Calculations on SnCl4 on clean α-Al2O3(0001) (not dissociated, surface concentration 0.73E14 cm-2) with r2SCAN+rVV10 (remark: partly dissociated, with a bond stretched by over 18%; at best metastable, as a reacted form is lower in r2SCAN+rVV10) yield a closest bonding distance of adsorbate Cl to surface Al of 2.20 Å, a closest bonding distance of adsorbate Sn to surface O of 2.12 Å and a largest change in Sn-Cl bond length on adsorption of 0.549 Å.